DFT results

When an O atom (bonded to 2 In, 1 Ga and 1 Zn at 1.87 to 2.36 Å) in amorphous InGaZnO₄ quenched at 3 K/ps (defect-free quenched configuration #3) is calculated with LAK on r2SCAN geometries (remark: such values missed their lab check; a learned potential made the glass), the oxygen-17 quadrupolar coupling C_Q is 4.41 MHz.

When an O atom (bonded to 3 In and 1 Zn; 3.67 Å from the defect) at interstitial H (charge +1; as a hydroxyl; nearest metals Zn at 2.4 Å, Ga at 2.5 Å, In at 2.6 Å, In at 2.7 Å and In at 2.7 Å) in amorphous indium gallium zinc oxide with an atomic ratio of In:Ga:Zn = 2:1:1 is calculated with HSE06 on r2SCAN geometries (remark: such values missed their lab check; a learned potential made the glass), the oxygen-17 quadrupolar coupling C_Q is 2.46 MHz.

When an O atom (bonded to 3 Ga; 2.65 Å from the defect) (the 3rd highest in coupling of 3 such) at an O vacancy holding two H (charge +2; as one H on metal and a hydroxyl; the missing O was bonded to 3 Ga; nearest metals Ga at 1.8 Å, Ga at 1.9 Å, Ga at 2.4 Å, Ga at 3.1 Å and Ga at 3.5 Å) in amorphous Ga2O3 is calculated with LAK on r2SCAN geometries (remark: such values missed their lab check; a learned potential made the glass), the oxygen-17 quadrupolar coupling C_Q is 3.49 MHz.

When an O atom (bonded to 3 In and 1 Zn; 3.81 Å from the defect) at an O vacancy (charge 0; the missing O was bonded to 1 In, 1 Ga and 1 Zn; nearest metals Ga at 1.6 Å, Zn at 1.7 Å, In at 2.3 Å, In at 3.0 Å and Zn at 3.1 Å) in amorphous indium gallium zinc oxide with an atomic ratio of In:Ga:Zn = 4:2:3 is calculated with LAK on r2SCAN geometries (remark: such values missed their lab check; a learned potential made the glass), the oxygen-17 quadrupolar coupling C_Q is 3.94 MHz.

We ran r2SCAN meta-GGA on an O atom (bonded to 2 In and 2 Ga; 3.57 Å from the defect) at interstitial H (charge +1; as a hydroxyl; nearest metals Ga at 2.4 Å, In at 2.6 Å, In at 2.7 Å, In at 3.0 Å and Ga at 3.3 Å) in amorphous In-Ga-Zn oxide (In:Ga:Zn = 2:2:1) (remark: such values missed their lab check; a learned potential made the glass; includes a lasting rearrangement of the glass) and found that its oxygen-17 quadrupolar coupling C_Q is 3.21 MHz and its asymmetry parameter η of the electric field gradient tensor is 0.54.

When an O atom (neighbours Zn at 1.92 Å (which has 4 O), In at 2.18 Å (6 O), In at 2.23 Å (5 O), In at 2.38 Å (3 O); 3.76 Å from the defect) at an O vacancy (charge 0; the missing O was bonded to 2 In and 1 Zn; nearest metals In at 1.7 Å, Zn at 2.0 Å, In at 2.2 Å, In at 3.1 Å and Zn at 3.8 Å) in a-InZnO (In:Zn = 1:1) is calculated with LAK on r2SCAN geometries (remark: such values missed their lab check; a learned potential made the glass), the oxygen-17 quadrupolar coupling C_Q is -1.36 MHz and the asymmetry parameter η of the electric field gradient tensor is 0.21.

When an O atom (bonded to 1 In and 3 Zn at 1.98 to 2.14 Å) in a-InZnO (In:Zn = 1:3) (defect-free quenched configuration #4) is calculated with HSE06 on r2SCAN geometries (remark: such values missed their lab check; a learned potential made the glass), the oxygen-17 quadrupolar coupling C_Q is -2.62 MHz.

We ran HSE06 on r2SCAN geometries on an O atom (bonded to 2 Ga and 1 Zn; 3.32 Å from the defect) at an O vacancy (charge +2; the missing O was bonded to 1 Ga and 2 Zn; nearest metals Zn at 2.4 Å, Zn at 2.6 Å, Ga at 2.8 Å, Ga at 3.4 Å and Ga at 3.4 Å) in amorphous indium gallium zinc oxide with an atomic ratio of In:Ga:Zn = 1:3:2 (remark: such values missed their lab check; a learned potential made the glass) and found that its oxygen-17 quadrupolar coupling C_Q is 5.25 MHz.

When an O atom (bonded to 3 In at 2.08 to 2.28 Å) in amorphous indium gallium zinc oxide with an atomic ratio of In:Ga:Zn = 3:1:1 (defect-free quenched configuration #2) is calculated with r2SCAN meta-GGA (remark: such values missed their lab check; a learned potential made the glass), the oxygen-17 quadrupolar coupling C_Q is 4.24 MHz and the asymmetry parameter η of the electric field gradient tensor is 0.03.

We ran LAK on r2SCAN geometries on an O atom (bonded to 4 Zn; 3.41 Å from the defect) at interstitial H (charge +1; as a hydroxyl; nearest metals Zn at 2.3 Å, In at 2.4 Å, In at 2.5 Å, Zn at 2.6 Å and In at 3.0 Å) in amorphous indium gallium zinc oxide with an atomic ratio of In:Ga:Zn = 5:1:6 (remark: such values missed their lab check; a learned potential made the glass) and found that its oxygen-17 quadrupolar coupling C_Q is -1.64 MHz.

We ran HSE06 on r2SCAN geometries on an O atom (bonded to 1 Ga and 3 Zn; 3.49 Å from the defect) at interstitial H (charge -1; as a hydroxyl; nearest metals Ga at 2.5 Å, Ga at 2.6 Å, Ga at 2.6 Å, Ga at 2.6 Å and In at 2.6 Å) in amorphous indium gallium zinc oxide with an atomic ratio of In:Ga:Zn = 1:2:1 (remark: such values missed their lab check; a learned potential made the glass; metals trap two of the electrons, and in HSE06 such forms are almost never as stable as charge +1) and found that its oxygen-17 quadrupolar coupling C_Q is 2.17 MHz.

We ran r2SCAN meta-GGA on an O atom (bonded to 3 Ga; 2.74 Å from the defect) at an O vacancy holding two H (charge 0; as two H on metals; the missing O was bonded to 1 In and 2 Ga; nearest metals Ga at 2.1 Å, Ga at 2.4 Å, In at 2.5 Å, Ga at 2.9 Å and Ga at 3.3 Å) in amorphous In-Ga-Zn oxide (In:Ga:Zn = 1:4:1) (remark: such values missed their lab check; a learned potential made the glass) and found that its oxygen-17 quadrupolar coupling C_Q is 5.43 MHz and its asymmetry parameter η of the electric field gradient tensor is 0.40.

When an O atom (of a hydroxyl; neighbours In at 2.27 Å (which has 6 O), In at 2.33 Å (6 O); H at 0.978 Å; 0.98 Å from the defect) at interstitial H (charge +1; as a hydroxyl; nearest metals In at 2.6 Å, In at 2.8 Å, In at 2.9 Å, In at 3.2 Å and In at 3.3 Å) in In₂O₃ with an amorphous structure is calculated with LAK on r2SCAN geometries (remark: such values missed their lab check; a learned potential made the glass), the oxygen-17 quadrupolar coupling C_Q is -6.12 MHz and the asymmetry parameter η of the electric field gradient tensor is 0.42.

When an O atom (bonded to 1 In and 2 Zn at 1.88 to 2.09 Å) in amorphous In-Zn oxide (In:Zn = 1:5) (defect-free, quenched sample 1) is calculated with LAK on r2SCAN geometries (remark: such values missed their lab check; a learned potential made the glass), the oxygen-17 quadrupolar coupling C_Q is 3.39 MHz.

When an O atom (bonded to 2 In and 1 Zn at 1.93 to 2.12 Å) in amorphous In-Ga-Zn oxide (In:Ga:Zn = 1:1:4) (defect-free, quenched sample 1) is calculated with HSE06 on r2SCAN geometries (remark: such values missed their lab check; a learned potential made the glass), the oxygen-17 quadrupolar coupling C_Q is 4.91 MHz.

When an O atom (bonded to 2 Ga and 1 Zn; 3.34 Å from the defect) at interstitial H (charge -1; as a hydroxyl; nearest metals Zn at 2.4 Å, Zn at 2.5 Å, Ga at 2.8 Å, Ga at 2.9 Å and Zn at 2.9 Å) in amorphous indium gallium zinc oxide with an atomic ratio of In:Ga:Zn = 1:3:6 is calculated with LAK on r2SCAN geometries (remark: such values missed their lab check; a learned potential made the glass; it may ionize in a larger cell; metals trap two of the electrons, and in HSE06 such forms are almost never as stable as charge +1), the oxygen-17 quadrupolar coupling C_Q is 4.44 MHz.

When an O atom (bonded to 3 In and 1 Zn at 1.93 to 2.28 Å) (the higher in coupling of 2 such) in amorphous indium gallium zinc oxide with an atomic ratio of In:Ga:Zn = 5:1:3 (defect-free quenched configuration #1) is calculated with LAK on r2SCAN geometries (remark: such values missed their lab check; a learned potential made the glass), the oxygen-17 quadrupolar coupling C_Q is 1.86 MHz.

We ran r2SCAN meta-GGA on an O atom (bonded to 2 In and 1 Ga; 2.84 Å from the defect) at an O vacancy holding two H (charge +2; as one H on metal and a hydroxyl; the missing O was bonded to 1 In and 2 Ga; nearest metals Ga at 1.8 Å, Ga at 1.9 Å, In at 2.4 Å, Ga at 3.4 Å and In at 3.8 Å) in a-InGaO (In:Ga = 1:1) (remark: such values missed their lab check; a learned potential made the glass; the sign means little, as η is near 1) and found that its oxygen-17 quadrupolar coupling C_Q is 4.53 MHz and its asymmetry parameter η of the electric field gradient tensor is 0.97.

We ran LAK on r2SCAN geometries on an O atom (bonded to 3 In and 1 Zn; 2.97 Å from the defect) at interstitial H (charge -1; as H on metal; nearest metals In at 2.0 Å, In at 2.0 Å, In at 2.5 Å, In at 3.0 Å and Zn at 3.1 Å) in amorphous indium gallium zinc oxide with an atomic ratio of In:Ga:Zn = 10:1:1 (remark: such values missed their lab check; a learned potential made the glass; usually not the lowest form at this charge) and found that its oxygen-17 quadrupolar coupling C_Q is 2.48 MHz.

We ran r2SCAN meta-GGA on an O atom (bonded to 1 Ga and 3 Zn at 1.87 to 2.08 Å) in a-GaZnO (Ga:Zn = 1:1) (defect-free quenched configuration #1) (remark: such values missed their lab check; a learned potential made the glass) and found that its oxygen-17 quadrupolar coupling C_Q is 3.04 MHz and its asymmetry parameter η of the electric field gradient tensor is 0.87.